- HfSe4V [Pc], under biaxial strain of -0.75% in the (001) plane: DFT-PBEsol lattice parameter a 6.216 Å, lattice constant b 6.205 Å, cell length c 6.655 Å, calculated density 7.085 g/cm^3, mean distance to the closest neighbouring atom 2.440 Å, minimum first-shell distance around Se 2.364 Å